First-principles data

r²SCAN+rVV10 predicts that an As_2O≡Ga• centre near the interface of Al2O3 on cation-terminated In0.5Ga0.5As(001) (0.5 Å into the In0.5Ga0.5As from interface 2, the lower cation-terminated (001) face of In0.5Ga0.5As against Al2O3, total charge 0, reaction: Ga-H + HF → Ga-F + H2) (remark: one path at one site in one model; not checked against measurements) has an EIS − [E(neutral passivated site) + E(HF, gas)] of -0.59 eV, a transition state (TS) energy with the non-interacting neutral passivated defect and HF gas molecule as the reference of -0.46 eV, an E_final − [E(isolated neutral passivated site) + E(HF, gas)] of -1.27 eV and a reaction energy for infinitely separated reactants and products of -1.29 eV.